DFT results

compound  symmetry  case  functional  remark  result
Al$_3$Pt$_2$  P$\bar{3}$m1, #164  +2.4% uniaxial strain parallel to [0001]  MEAM (force field)  -  energy relative to the unstrained cell 6.486 meV/atom; uniaxial stress, positive in tension 5.122 GPa
CoFeNiPt  P2/m, #10  biaxially strained by +2% in the (100) plane  PET-OMat-S (machine-learned potential)  -  energy relative to the unstrained cell 11.01 meV/atom; mean in-plane stress, positive in tension 6.796 GPa
Mo$_2$Si$_2$V  P4/mbm, #127  biaxially strained by +2.4% in the (001) plane  PET-MAD-S 1.6 (machine-learned potential)  -  energy relative to the unstrained cell 14.06 meV/atom; mean in-plane stress, positive in tension 6.488 GPa
ordered Si$_{0.5}$Sn$_{0.5}$  P$\bar{3}$m1, #164  +1% uniaxial strain parallel to [11$\bar{2}$0]  GFN1-xTB (tight binding)  -  energy relative to the unstrained cell 0.465 meV/atom; uniaxial stress, positive in tension 0.602 GPa
C$_4$H$_6$N$_6$O$_3$  C2/c, #15  biaxially strained by +2.4% in the (001) plane  rVV10  -  energy relative to the unstrained cell 1.290 meV/atom; mean in-plane stress, positive in tension 0.860 GPa
BiTe (bismuth monotelluride)  Fm$\bar{3}$m, #225  biaxially strained by +1.5% in the (001) plane  GFN1-xTB (tight binding)  -  energy relative to the unstrained cell 9.298 meV/atom; mean in-plane stress, positive in tension 3.069 GPa
B$_3$GaN$_2$P$_2$  -  two-dimensional structure, in-plane uniaxial ε = -2%, ⊥ shortest lattice translation  HSE06  -  energy relative to the unstrained cell 5.160 meV/atom; uniaxial stress, positive in tension -4.159 N/m
β-cristobalite silicon(IV) oxide  I$\bar{4}$2d, #122  biaxially strained by +1.2% in the (100) plane  r2SCAN  -  energy relative to the unstrained cell 1.118 meV/atom; mean in-plane stress, positive in tension 1.218 GPa
AuCl$_6$CuK$_2$  I4/mmm, #139  biaxially strained by +1.5% in the (001) plane  SevenNet-0 (machine-learned potential)  -  energy relative to the unstrained cell 0.746 meV/atom; mean in-plane stress, positive in tension 0.253 GPa
Sr4In3AuN4  I4mm  +1.5% biaxial strain in the (001) plane  MACE-MPA-0 (machine-learned potential)  -  energy relative to the unstrained cell 2.892 meV/atom; mean in-plane stress, positive in tension 1.454 GPa
ordered Cd$_{0.2}$Hg$_{0.8}$Se$_{0.2}$Te$_{0.8}$  Imm2, #44  -3% equibiaxial strain in (001), other strain components zero  r2SCAN  -  energy relative to the unstrained cell 18.45 meV/atom; mean in-plane stress, positive in tension -3.090 GPa
F$_6$FeGaRb  P312, #149  +2.4% [0001]/[1$\bar{1}$00] shear strain  r2SCAN  doubtful: the cells may differ in a second way, such as a distortion that only some of them made, so their differences needn't come from the stated change  energy relative to the unstrained cell -0.283 meV/atom
alpha-dimagnesium tricarbide  -  biaxially strained by +1% in the (001) plane  PET-OMat-S (machine-learned potential)  -  energy relative to the unstrained cell 1.578 meV/atom; mean in-plane stress, positive in tension 1.983 GPa
Ba$_2$Ge$_4$NiPtRu$_2$  P$\bar{4}$m2, #115  biaxially strained by +2.25% in the (001) plane  PBEsol  doubtful  energy relative to the unstrained cell 7.106 meV/atom
Sn5S2Se2Te  R3m  +1.6% biaxial strain in the (10-10) plane, other dimensions held  MACE-MPA-0 (machine-learned potential)  -  energy relative to the unstrained cell 2.888 meV/atom; mean in-plane stress, positive in tension 1.211 GPa
Zn2Hg2SSe3  P3m1  +2.4% biaxial strain in the (0001) plane, other dimensions held  Stillinger-Weber (force field)  -  energy relative to the unstrained cell 13.21 meV/atom; mean in-plane stress, positive in tension 3.464 GPa
C6H8O4  P1  +2.4% biaxial strain in the (010) plane  rVV10  -  energy relative to the unstrained cell 0.844 meV/atom; mean in-plane stress, positive in tension 0.660 GPa
ordered Cu$_2$Zn$_{0.5}$Cd$_{0.5}$SnS$_4$  C2, #5  biaxially strained by +2% in the (001) plane  PET-OMat-S (machine-learned potential)  -  energy relative to the unstrained cell 5.797 meV/atom; mean in-plane stress, positive in tension 2.208 GPa
AgBPt  P$\bar{3}$m1, #164  -2% uniaxial strain parallel to [11$\bar{2}$0]  PET-OMAD-S (machine-learned potential)  -  energy relative to the unstrained cell 0.350 meV/atom; uniaxial stress, positive in tension -1.739 GPa
AsAuC$_2$Ta$_4$  P$\bar{6}$m2, #187  +1.6% equibiaxial strain in (0001), other strain components zero  r2SCAN  -  energy relative to the unstrained cell 11.15 meV/atom; mean in-plane stress, positive in tension 7.425 GPa
CoO$_6$PdSr  P$\bar{3}$1m, #162  +2% uniaxial strain parallel to [0001]  PET-OMat-S (machine-learned potential)  -  energy relative to the unstrained cell 1.306 meV/atom; uniaxial stress, positive in tension 1.656 GPa
ordered Cd$_{0.25}$Mg$_{0.75}$S$_{0.625}$Te$_{0.375}$  P3m1, #156  biaxially strained by +1% in the (0001) plane  SevenNet-0 (machine-learned potential)  -  energy relative to the unstrained cell 1.306 meV/atom; mean in-plane stress, positive in tension 0.749 GPa
B20 cobalt monogermanide  P2$_1$3, #198  biaxially strained by -1.2% in the (001) plane  r2SCAN  -  energy relative to the unstrained cell 3.251 meV/atom; mean in-plane stress, positive in tension -3.575 GPa
K2NiF4-type La$_2$NiO$_4$  -  +3.6% [100]/[001] shear strain  MACE-MPA-0 (machine-learned potential)  not the ground state  energy relative to the unstrained cell 4.009 meV/atom; shear stress 2.618 GPa